Computed values

| formula | symmetry | system | method | remark | compression modulus [GPa] | measured |
|---|---|---|---|---|---|---|
| ruthenium palladium nickel silicide RuPd3Ni2Si3 | Amm2, orthorhombic | - | DFT (r2SCAN) | - | 202 | - |
| aluminum oxide AlO | Imm2, orthorhombic | on the lattice of GaO | DFT (r2SCAN) | - | 92 | - |
| chromium germanide Cr3Ge | Fm-3m, cubic | - | DFT-PBEsol | doubtful | 162 | - |
| Co-Ag compound CoAg | P21/m, monoclinic | - | EAM (force field) | doubtful | 138 | - |
| sodium barium mercury antimonide NaBaHgSb | F-43m, cubic | - | hybrid DFT (HSE06) | - | 26 | - |
| Ce-Y-Ag-In compound CeYAg4In2 | P4/mmm, tetragonal | - | MACE-MPA-0 (machine-learned potential) | - | 67 | - |
| copper scandium selenide CuScSe2 | P3m1, trigonal | - | DFT-PBEsol | - | 80 | - |
| zinc-blende CdS | - | - | DFT (LDA) | - | 69 | CdS (wurtzite, P63mc): bulk modulus = 62.6 GPa |